Computed values

Compound  Space group  System  Theory  Result
HPbSeBr  C2/m  Te substituting for Br, 1 in 6  optB88-vdW  total magnetic moment per cell 0.910 μB; maximum site-projected spin moment 0.223 μB
monoclinic Ca<sub>2</sub>LaInSe<sub>3</sub>S  Pm  -  MACE-MPA-0+D3(BJ) (machine-learned potential)  volume per atom 26.8 Å³ per atom
tetragonal LaMn<sub>2</sub>BSi<sub>2</sub>  P4/mmm  nitrogen atom occupying a boron lattice site, 1-in-4 replacement  LDA  average DOS within approximately ±0.4 eV of the Fermi level 0.676 states/eV per atom; electron spin polarization in an energy window around E<sub>F</sub> -6.28 %
ferroelectric LiNbO3  R3c  Lu substituting for Nb, 1 in 8  PET-OMat-S (machine-learned potential)  substitution energy E<sub>sub</sub> 2.32 eV